Simulation summary

With PBEsol, we obtain for Pb₂Sn₂SeTe₃(100) surface (space group C2/m) (21.8 Å film) an ionization potential of 4.69 eV.

Calculations on a Cl-on-P substitution (Cl_{P}) in Pd₅ZnP (space group P4/mmm) (1 in 4) with r2SCAN yield a substitution energy E_sub of 2.89 eV.

Calculations on a Nb-on-Ta substitution (Nb_{Ta}) in Ti₃TaC₂N₂ (space group R3̄m) (1 in 4) with PET-MAD-S 1.6 (machine-learned potential) yield a substitution energy E_sub of 0.13 eV.

With PBEsol, we obtain for CoNi5 (space group Cmmm) a longitudinal wave velocity of the polycrystalline aggregate of 6.407 km/s, a polycrystalline shear wave velocity of 3.500 km/s and a Debye characteristic temperature from elastic data of 532.5 K.

With r2SCAN, we obtain for Co5Si3 (space group Cmmm) a density of states within about 0.4 eV of the Fermi energy of 0.523 states/eV per atom, a degree of spin polarisation around EF of -1.07 % and a largest on-site spin moment of 1.002 μ_B.

Calculations on a Cl-on-S substitution (Cl_{S}) (next to 4 Ba and 2 La) in Ba₅La₃S₈ (space group R3̄m) (1 in 16) with BLYP (remark: doubtful: it includes the strain energy of another functional's geometry) yield a substitution energy E_sub of 0.79 eV.

With MVS, we obtain for InCrO₂(112̄0) surface (space group R3̄m) (9.0 Å film) a largest on-site spin moment of 2.942 μ_B.

With PBEsol, we obtain for Au₅Zn₄Ge (space group P4/mmm) a cell volume per atom of 15.8 A^3/atom.